Computed values

Crystal, System, Method, Remark, Result
unpassivated Si(111) surface in the 2×2 adatom–rest-atom structure, "surface Si atom (bonded to 3 Si, and to O of the adsorbate; 0.2 Å above the adsorbate-free surface's top heavy atom) beside reacted acetic acid (inserted into a surface Si-Si bond), adsorbed at an areal density of 0.65/nm²", PBEsol ΔSCF on r²SCAN+rVV10 geometries, the real surface's full reconstruction is left out; other products may be lower, "Si 2p3/2 core-level binding energy (CLBE, from the surface's pre-adsorption vacuum level, aligned to one measured peak) 105.27 eV; XPS chemical shift of Si 2p3/2 from the substrate component 1.04 eV"
"(100)-oriented Si0.5Ge0.5 with a bare surface (tilted dimers, p(2×2) superstructure)", "surface Si atom (bonded to 3 Ge, and to N of the adsorbate; 0.4 Å below the adsorbate-free surface's top heavy atom) beside reacted HfCp(NMe2)3 (split into C9H17HfN2 (on Ge) and C2H6N (on Si)), adsorbed at an areal density of 0.82/nm²", r²SCAN ΔSCF on r²SCAN+rVV10 geometries, "its lab check passed, but had no case like this; one random arrangement of the alloy; other products may be lower", "Si 2p3/2 core-level binding energy (CLBE, from the surface's pre-adsorption vacuum level, aligned to one measured peak) 104.58 eV; XPS chemical shift of Si 2p3/2 from the substrate component 0.37 eV; Si 2p3/2 BE shift from the substrate line (initial-state part only) 0.16 eV; Si 2p3/2 final-state shift vs. the substrate line 0.21 eV"